When a surface Pd atom (bonded to 2 H and 9 Pd; 0.1 Å above the adsorbate-free surface's top heavy atom) beside reacted AsH3 (split into As (on Pd) and 3 × H (on Pd)) on pristine palladium (111) substrate (surface coverage 0.95 nm⁻²) is calculated with PBEsol ΔSCF on r2SCAN+rVV10 geometries (remark: its lab check passed, but had no case like this; other products may be lower), the binding energy of the Pd 3d5/2 photoemission line (zero at the Fermi level, calibrated using one measured line) is 335.20 eV and the Pd 3d5/2 binding energy shift relative to the substrate peak is 0.11 eV.